Computed values

We ran DFT-PBEsol on sodium- and yttrium-codoped wurtzite ZnO, with 16.7% and 16.7% of cation sites occupied, respectively (zero stress, single Zn$_{32}$Na$_{8}$Y$_{8}$O$_{48}$ SQS, lowest-energy unconstrained switching path found, 48 f.u. reversed) (remark: not checked against measurements) and found that its transition-state energy for polarization switching, relative to the initial polar state is 20.3 meV per formula unit.
We ran DFT-r2SCAN on an O atom (bonded to 2 In, 1 Ga and 1 Zn; 3.19 Å from the defect) at an O vacancy (charge 0; the missing O was bonded to 1 In and 2 Zn; nearest metals Zn at 1.6 Å, Zn at 1.6 Å, In at 2.1 Å, Zn at 2.8 Å and In at 3.0 Å) in amorphous indium gallium zinc oxide with an atomic ratio of In:Ga:Zn = 1:1:2 (remark: not checked against measurements; a learned potential made the glass; with the core hole its sign may differ) and found that its initial-state O 1s core-level binding energy shift relative to the O average in the defect-free film is 0.00 eV and its defect-induced initial-state shift in the O 1s binding energy of the same atom is 0.02 eV.
When Ti replacing Ge at a full screw dislocation in cubic Ge (Fd$\bar{3}$m) (Burgers vector 1/2⟨110⟩, line along ⟨110⟩, core structure: glide set, reconstructed with a double period, one defect per 16.1 Å of line) is calculated with dielectric-dependent r²SCAN hybrid on r²SCAN geometries (remark: the same calculation in r2SCAN missed its lab check in Si; the clean core has a lower form, which was corrected for; an electronic state is unsure), the E$_{b}$ to the dislocation, attraction positive, E$_{F}$ − E$_{VBM}$ = 48% of E$_{g}$, q = -1 at the core and 0 in the bulk is 1.17 eV.
When the band of the Si-O stretch of OH bonded to Si (mixed with the motion of the slab's own bonds; bend of OH bonded to Si; the higher in wavenumber of 2 such; 4 modes per cell) at the reacting site before the step Ga-O-H* + HfCl4 → Ga-O-HfCl3* + HCl (earlier: GaMe3 binds at O-H and loses Me as CH4, then H2O replaces the grafted group's Me with OH, releasing CH4 (twice)) on OH-terminated α-cristobalite SiO$_{2}$(101) with 4.9 single Si-OH groups per nm² (1.6 nm² surface cell) is calculated with rev-vdW-DF2 (remark: such values missed their lab check in r2SCAN+rVV10), the intensity-weighted band centre (harmonic) is 951 cm^-1.
We ran optB88-vdW//rev-vdW-DF2 on RuH2(PF3)4 adsorbed on Ru(0001) precovered with 10.1 H per nm² (1.59 nm² cell) (remark: the same calculation in rev-vdW-DF2 missed its lab check on clean surfaces; an adsorbed state may be short-lived; it may split as it lands; the search may have missed a lower arrangement of the layer; it binds differently on the clean surface) and found that its change in adsorbate binding energy from the clean surface (positive = weakened, negative = strengthened) is 0.10 eV.
When lithium- and phosphorus-codoped wurtzite AlN, with 8.33% and 8.33% of cation sites occupied, respectively (no applied stress, one quasirandom Al$_{40}$Li$_{4}$P$_{4}$N$_{48}$ supercell, single-domain homogeneous reversal by way of the h-BN-type structure) is calculated with DFT-r2SCAN (remark: the same calculation in r2SCAN+rVV10 missed its lab check; real films switch at far lower fields), the intrinsic coercive field from the maximum slope of the switching path, forward is 24.8 MV/cm and the backward intrinsic coercive field (maximum-slope estimate from the switching path) is 24.1 MV/cm.
When the reaction Si-N + HCl → Si-Cl + H-N of one molecule with one Si-N bond in Si-rich a-SiN:H with 13 at.% H (Si$_{52}$N$_{56}$H$_{16}$ model) (N bound to 3 Si is displaced from Si with 1 H and 3 N ligands, at a single representative 1.75 Å bond forming Si–N–Si angles of 108° and 133°) is calculated with rev-vdW-DF2 on r²SCAN+rVV10 geometries (remark: not checked against measurements; the glass is a bond-switching model), the energy of the unreacted molecule adjacent to the bond vs. the isolated molecule and guest-free glass is 1.12 eV.
We ran DFT-r2SCAN on a Zn atom (with a share of the trapped electrons; neighbours O at 2.01, 2.01 and 2.23 Å; nearest metal Ga at 2.49 Å; 1.6 Å from the defect) at an O vacancy (charge 0; the missing O was bonded to 2 Ga and 1 Zn; nearest metals Zn at 1.6 Å, Ga at 1.7 Å, Ga at 2.4 Å, Ga at 3.1 Å and Ga at 3.2 Å) in amorphous Ga-Zn-O with Ga:Zn = 2:1 (remark: such values missed their lab check; a learned potential made the glass) and found that its zinc-67 quadrupolar coupling C_Q is 24.6 MHz and its asymmetry parameter η of the electric field gradient tensor is 0.24.
When an O atom (bonded to 3 Ti of the surface; one of 2 alike) of reacted RuO4 (split into ORu (on Ti) and 3 × O (on Ti)) on bare Ti(0001) (coverage 0.84 per nm²) is calculated with PBEsol ΔSCF on r²SCAN+rVV10 geometries (remark: not checked against measurements; other products may be lower), the O 1s binding energy shift relative to O bonded to Ru in gas-phase RuO$_{4}$ (work function of the adsorbate-free surface added) is -4.32 eV.
When Ce on B's site in zinc-blende BP (F-43m) (with the pure elements as reservoirs) is calculated with DFT-HSE06 (remark: a hybrid suits this metal reservoir poorly; not checked against measurements), the formation energy in the 0 charge state with the Fermi level at the valence band maximum is 5.66 eV.
We ran DFT-r2SCAN on interstitial oxygen close to the interface of o-Hf$_{0.5}$Zr$_{0.5}$O$_{2}$(100) with amorphous SiO$_{2}$ (a-SiO$_{2}$, 1.3 Å from interface 1, bonding 1 O + 1 Si (charge 0) / 1 Hf + 1 Si (charge -2)) (remark: one site in one model; the same calculation in HSE06 missed its lab check) and found that its E(0/-2) − E$_{v}$, orthorhombic Hf$_{0.5}$Zr$_{0.5}$O$_{2}$ is 1.30 eV.
We ran harmonic transition-state theory on r²SCAN+rVV10//rev-vdW-DF2 on the reaction CHCHNCH* → CHCHN* + CH* on Al-terminated NiAl(100) (remark: the same calculation in rev-vdW-DF2 missed its lab check on barriers) and found that its log10 of the forward rate coefficient in s⁻¹ at 200 °C is 6.4, its log10 of the forward rate coefficient in s⁻¹ at 300 °C is 7.6, its log10 of the forward rate coefficient in s⁻¹ at 400 °C is 8.4 and its log10 of the site-normalized backward rate constant in s⁻¹ at unit coverages, 300 °C is -3.9.